Within optB88-vdW//r2SCAN+rVV10, the reaction MoO2(acac)2 → C10H13MoO6* + H* (by C-H scission; MoO2(acac)2 = bis(acetylacetonato)dioxomolybdenum) on bare W(110) (1.48 nm² cell) (remark: r2SCAN+rVV10 missed its lab check on barriers; other bonds change too) is found to have a transition-state energy (relative to the separated reactants) of -5.18 eV and a largest barrier from a minimum on the path itself of 0.33 eV.
Within r2SCAN+rVV10, the reaction [C4H9S]* + Hf(OiPr)4 → OiPr* + [C4H9S]Hf(OiPr)3 (Hf(OiPr)4 = tetraisopropoxohafnium) at a full inhibitor layer of butanethiol (bound by BuSH → C4H9S* + ½ H2; 5.7 per nm²), less one molecule per cell, on pristine Ru(0001) (lateral cell area: 1.57 nm²) (remark: not checked against measurements; a structure isn't fully relaxed; from a constrained structure, not a true saddle) is found to have a transition-state energy (relative to the separated reactants) of 4.24 eV and an activation barrier (from the adsorbed state) of 5.28 eV.
The reaction [C2H3O2]* + Mo(cht)(CO)3 → [C2H3O2]Mo(cht)(CO)2* + CO (Mo(cht)(CO)3 = tricarbonyl(cycloheptatriene)molybdenum) at a full inhibitor layer of acetic acid (bound by AcOH + OH* → C2H3O2* + H2O; 5.4 per nm²) on a-Al2O3 with an OH site density of 7.2 sites/nm² (lateral cell area: 1.11 nm²) was studied in optB88-vdW//r2SCAN+rVV10 (remark: not checked against measurements; an unconfirmed saddle; one patch of a glass that a learned potential made; the reference layer relaxed to a lower form; the slab has a lower form), where its transition-state energy (relative to the separated reactants) equals 0.81 eV and its activation barrier (from the adsorbed state) equals 1.70 eV.
The reaction N-H* + Hf(NO3)4 → N-Hf(NO3)3* + HNO3 at a full inhibitor layer of acetylacetone (enol) (bound by Hacac + NH2* → C5H7O2* + NH3; 3.4 per nm²), less one molecule per cell, on a-Si3N4 with 4.3 NH2/nm² and 4.3 NH/nm² (lateral cell area: 1.16 nm²) was studied in r2SCAN+rVV10 (remark: not checked against measurements; from a constrained structure, not a true saddle; its edge-sharing tetrahedra may be unusually reactive; one patch of a glass that a learned potential made; the slab has a lower form; the true top may be higher), where its transition-state energy (relative to the separated reactants) equals 0.95 eV, its activation barrier (from the adsorbed state) equals 2.67 eV and its shift of the transition-state energy by the inhibitor (inhibited less uninhibited surface, each at its best site) equals 1.73 eV.
The reaction Al-O + NH3 → Al-NH2 + H-O of one molecule with one Al-O bond in amorphous Zr2Al2O7 network (one representative site: d(Al–O) = 1.78 Å, attacked Al neighbors 5 O, leaving O neighbors 2 Al + 1 Zr, ∠Al–O–X = 95°, 136° from this bond) was studied in rev-vdW-DF2 on r2SCAN+rVV10 geometries (remark: barely checked against measurements; a learned potential made the glass; other bonds change too; probably about 0.2 eV too low, to judge by coupled cluster on molecules; the search is unsure in glasses with a metal; the attacked bond doesn't fully break; includes a lasting rearrangement of the glass), where its transition-state energy (relative to the free gas and the empty glass) equals 3.07 eV.
Within optB88-vdW//r2SCAN+rVV10, the reaction Ru(C6H6)(chd) → Ru(chd)* + C6H6* (and then C6H6 leaves to the gas; Ru(C6H6)(chd) = (benzene)(1,3-cyclohexadiene)ruthenium) on clean (100) surface of TiN (lateral cell area: 1.16 nm²) (remark: r2SCAN+rVV10 missed its lab check on barriers; a higher saddle may lie on the way) is found to have a transition-state energy (relative to the separated reactants) of -0.98 eV.
Within r2SCAN on r2SCAN+rVV10 geometries, the reaction Si-O + H2O → Si-OH + H-O of one molecule with one Si-O bond in densified amorphous SiO2 (at one 1.64 Å bond picked for a low product, with the attacked Si bonded to 4 O, and the leaving O to 2 Si at an angle of 123° to the bond) (remark: barely checked against measurements; the glass is a bond-switching model; probably about 0.2 eV too low, to judge by coupled cluster on molecules) is found to have a transition-state energy (relative to the free gas and the empty glass) of 1.08 eV and an activation barrier (from the molecule's lowest state beside the bond) of 0.92 eV.
Within r2SCAN+rVV10, the reaction [C4H10O3P]* + Ru(tmm)(CO)3 → [C4H10O3P]Ru(tmm)(CO)2* + CO (Ru(tmm)(CO)3 = tricarbonyl(trimethylenemethane)ruthenium) at a full inhibitor layer of butylphosphonic acid (bound by BuPO3H2 + OH* → PC4H10O3* + H2O; 3.3 per nm²), less one molecule per cell, on a-HfO2 with an OH site density of 6.7 sites/nm² (lateral cell area: 1.19 nm²) (remark: not checked against measurements; an unconfirmed saddle; one patch of a glass that a learned potential made) is found to have a transition-state energy (relative to the separated reactants) of 1.00 eV and an activation barrier (from the adsorbed state) of 1.78 eV.
The reaction [C2H3O2]* + MoCl5 → Cl* + [C2H3O2]MoCl4* at a full inhibitor layer of acetic acid (bound by AcOH + OH* → C2H3O2* + H2O; 5.6 per nm²), less one molecule per cell, on Cu2O(100) with 5.6 bridging OH/nm² (model of native copper oxide) (lateral cell area: 1.43 nm²) was studied in HSE06-D3(BJ)//r2SCAN+rVV10 (remark: not checked against measurements; from a constrained structure, not a true saddle; the constraint may raise the top), where its transition-state energy (relative to the separated reactants) equals -0.94 eV and its activation barrier (from the adsorbed state) equals 0.58 eV.
The reaction Si-N + HF → Si-F + H-N of one molecule with one Si-N bond in hydrogenated amorphous silicon carbonitride (a-SiCN:H, 21 at.% H, Si46N32C26H28 cell) (one representative bond, length 1.73 Å, reacting Si center with 2 N and 2 C neighbors, departing N with 3 Si at 121° and 122° relative to the bond) was studied in r2SCAN+rVV10 (remark: barely checked against measurements; the glass is a bond-switching model; this glass's gap and easiest reactions may be those of defects; probably about 0.2 eV too low, to judge by coupled cluster on molecules; the highest of 2 saddles; the attacked bond doesn't fully break), where its transition-state energy (relative to the free gas and the empty glass) equals 1.06 eV and its activation barrier (from the molecule's lowest state beside the bond) equals 1.47 eV.
Within rev-vdW-DF2//r2SCAN+rVV10, the reaction [C5H7O2]* + Mo(MeCp)(CO)2(NO) → [C5H7O2]Mo(MeCp)(CO)(NO)* + CO (Mo(MeCp)(CO)2(NO) = dicarbonyl(methylcyclopentadienyl)(nitrosyl)molybdenum) at a full inhibitor layer of acetylacetone (enol) (bound by Hacac → C5H7O2* + ½ H2; 3.3 per nm²) on bare Mo(110) (1.54 nm² cell) (remark: not checked against measurements; an unconfirmed saddle) is found to have a transition-state energy (relative to the separated reactants) of 2.13 eV and an activation barrier (from the adsorbed state) of 2.67 eV.